r²SCAN run on SrIr₂Zn₂B [P4/mmm], Mössbauer hyperfine parameters of 193Ir finished: quadrupole splitting (Ir) = -3.83 mm/s, field gradient Vzz (Ir) = -23.8 ×10²¹ V/m², field gradient's asymmetry (Ir) = 0.51
r²SCAN run on TiIr₂Pt [P4/mmm], Mössbauer hyperfine parameters of 193Ir finished: quadrupole splitting (Ir) = 0.91 mm/s, field gradient Vzz (Ir) = 5.50 ×10²¹ V/m², field gradient's asymmetry (Ir) = 0.68
r²SCAN run on Hf₃NiRhAuAl₃ [P6̄], Mössbauer hyperfine parameters of 197Au finished: quadrupole splitting (Au) = 2.31 mm/s, field gradient Vzz (Au) = 21.8 ×10²¹ V/m², field gradient's asymmetry (Au) = 0.00
r²SCAN run on RhIrIn₂ [Pmmm], Mössbauer hyperfine parameters of 193Ir finished: quadrupole splitting (Ir) = 1.51 mm/s, field gradient Vzz (Ir) = 9.79 ×10²¹ V/m², field gradient's asymmetry (Ir) = 0.02
r²SCAN run on La2Ni4AuAs3 [P-4m2], 197Au Mössbauer spectrum finished: quadrupole splitting (Au) = 1.34 mm/s, field gradient Vzz (Au) = 12.6 ×10²¹ V/m², field gradient's asymmetry (Au) = 0.00
r²SCAN+rVV10 run on IrI₃ [C2/m], Mössbauer hyperfine parameters of 193Ir finished: quadrupole splitting (Ir) = 0.62 mm/s, field gradient Vzz (Ir) = 4.04 ×10²¹ V/m², field gradient's asymmetry (Ir) = 0.05
r²SCAN+rVV10 run on KAuZrTe₂Se [P2₁/m], Mössbauer hyperfine parameters of 197Au finished: quadrupole splitting (Au) = 0.47 mm/s, field gradient Vzz (Au) = 4.39 ×10²¹ V/m², field gradient's asymmetry (Au) = 0.02
r²SCAN run on SrMg₈Ir₄ [I4/mmm], Mössbauer hyperfine parameters of 193Ir finished: quadrupole splitting (Ir) = -6.39 mm/s, field gradient Vzz (Ir) = -41.1 ×10²¹ V/m², field gradient's asymmetry (Ir) = 0.23
r²SCAN run on RhAu₂Sn₄ [C2/m], Mössbauer hyperfine parameters of 197Au finished: quadrupole splitting (Au) = -2.08 mm/s, field gradient Vzz (Au) = -19.5 ×10²¹ V/m², field gradient's asymmetry (Au) = 0.15
r²SCAN run on HfNiIr2 [P4/mmm], 193Ir Mössbauer spectrum finished: quadrupole splitting (Ir) = 1.99 mm/s, field gradient Vzz (Ir) = 12.9 ×10²¹ V/m², field gradient's asymmetry (Ir) = 0.15
r²SCAN run on Hf3Au2Al [Fd-3m], 197Au Mössbauer spectrum finished: quadrupole splitting (Au) = 1.55 mm/s, field gradient Vzz (Au) = 14.6 ×10²¹ V/m², field gradient's asymmetry (Au) = 0.00
r²SCAN+rVV10 run on CaYAuTe3 [C2/m], 197Au Mössbauer spectrum finished: quadrupole splitting (Au) = 1.11 mm/s, field gradient Vzz (Au) = 9.68 ×10²¹ V/m², field gradient's asymmetry (Au) = 0.69